Computed values

r2SCAN predicts that Rb2PuO3 in C2/m has a me* of 15.00 m0.

r2SCAN+U gives LiVSi2O6 in C2/c a G of 73.1 GPa, a Young modulus of 185 GPa, a ν of 0.27, a mass density of 3.36 g/cc, a bulk modulus (K) of 132 GPa and a universal anisotropy of 0.71.

r2SCAN predicts that Y11Ni4Ge6 in C2/m has an ωp of 1.54 eV, a root-mean-square Fermi velocity of 1.87 ×10⁵ m/s, a product of electrical resistivity ρ and carrier mean free path λ of 42.0 ×10⁻¹⁶ Ω m², an ωp,min of 1.07 eV, a Drude plasma energy (maximum over directions) of 2.14 eV and a ρλ along the most favorable axis of 22.7 ×10⁻¹⁶ Ω m².

r2SCAN predicts that Sc4HfN4 in R-3m has a number of interstitial electrons per formula unit of 0.68.